DFT results

formula & space group & system & theory & surface energy γ [J m-2] \\
\hline
Sc$_2$ZnAl$_3$ & P6$_3$/mmc, hexagonal & (10-10) slab, 4.6 Å film & r²SCAN & 1.4 \\